MoAgNi2 [Pmm2] by GGA-PBEsol → lowest optical phonon at the zone centre (negative if imaginary) 83.53 cm⁻¹, electron-phonon coupling constant λ 0.744, electrons' mean free path at 300 K 2.432 nm
VNb2 [I4/mmm] by GGA-PBEsol → bulk modulus 184 GPa
TiMoSi [Ima2] by r²SCAN → density 6.434 g/cm³, mean distance to the nearest neighbour 2.529 Å, lattice constant a 4.949 Å, lattice constant b 6.019 Å, lattice constant c 5.958 Å, mean distance from Ti to its 15 nearest neighbours 2.938 Å
Pb2MnO3 [Immm] by HSEsol (remark: not the ground state) → net magnetic moment 0.62 μB/atom
Li3TaSSe3 [R3m] by HSE → volume 30.4 Å³/atom
orthorhombic CaZrO3 [Pnma] by r²SCAN (remark: without LO-TO splitting) → highest zone-center phonon frequency 770 cm-1
AgCuAl2O4 [P-6m2], biaxial ε∥ = -2.4%, (0001) plane by LDA+U → volume 9.7 Å³/atom
ZrNb2Si6 [C222] by r²SCAN → volume 15.2 Å³/atom
NbFe2In [Fm-3m], biaxial ε∥ = +1%, (110) plane by GGA-PBEsol → density of states within about 0.2 eV of the Fermi level 0.335 states/eV per atom, mean Fermi velocity 1.655 10⁵ m/s, energy relative to the unstrained cell 3.204 meV/atom, mean in-plane stress, positive in tension 3.594 GPa
ZnAl2Se4 [I-42m], +2% biaxial strain in the (110) plane, other dimensions held by HISS → theoretical band gap 3.33 eV; vs experimental value: unstrained ZnAl2Se4 (I-4): band gap 3.5 eV (single crystal, 298 K)
K2HgSiS3Se [Cm] by r2SCAN+D3(BJ)-ATM (remark: doubtful) → hole mass (harmonic mean over directions) 1.349 m_e
AgTaCl6 [R-3], at 1.5 GPa by r²SCAN → volume 23.6 Å³/atom
Hg3STe2 [Cmc21] by PET-MAD-S 1.6 (machine-learned potential) → shear modulus (Hill average) 13.48 GPa, Young's modulus (Hill average) 36.65 GPa, highest zone-centre vibration of the computed cell 254.1 cm⁻¹, Poisson's ratio (Hill average) 0.359, longitudinal speed of sound in a polycrystal 2.829 km/s, transverse speed of sound in a polycrystal 1.326 km/s
Zr6ScGa2N3 [C2/m] by r²SCAN (remark: without LO-TO splitting) → highest zone-center phonon frequency 520 cm-1
CaSn3Se4 [Cmmm] by GGA-PBEsol → lowest optical phonon at the zone centre (negative if imaginary) 43.98 cm⁻¹
HfTi2GaB [P4/mmm] by HSE → elastic constant C33 352.0 GPa, elastic constant C44 82.85 GPa, Poisson's ratio (Hill average) 0.194, longitudinal speed of sound in a polycrystal 6.258 km/s, transverse speed of sound in a polycrystal 3.855 km/s, elastic Debye temperature 500.4 K
Sc2HfInC [P4/mmm], under uniaxial strain of +1.5% in the [110] direction, other dimensions fixed by GGA-PBEsol → lowest optical phonon at the zone centre (negative if imaginary) 116.4 cm⁻¹
NbW3 [Immm] by optB86b-vdW → volume 16.3 Å³/atom
TeS [P63mc] by GGA-PBEsol → volume 38.5 Å³/atom
FeGa2Te4 [P-42m], -3.6% uniaxial strain along [001], other dimensions held by HISS (remark: not the ground state) → net magnetic moment 0.57 μB/atom
MnIr3 [Pm-3m] by LDA → volume 13.1 Å³/atom
VPtGa2 [P4/mmm] by PET-OMat-S (machine-learned potential) → volume 14.8 Å³/atom
Y6ZnAg [I4/mmm] by LDA → formation energy -0.15 eV/atom
TaVGa [Imma], ε_biax = +1% in the (100) plane, all other strains zero by optB88-vdW → density of states within about 0.2 eV of the Fermi level 0.762 states/eV per atom